Q: What does PBEsol give for MnFe2Ni9 in Cmmm (-1.5% biaxial strain in the (001) plane)?
A: The density of states within about 0.4 eV of the Fermi energy is 0.842 states/eV per atom, the degree of spin polarisation around EF is -32.32 %, the largest atomic spin magnetic moment is 3.192 μ_B, the strain energy per atom is 4.288 meV per atom and the direction-averaged in-plane stress σip (positive for tension) is -4.569 GPa.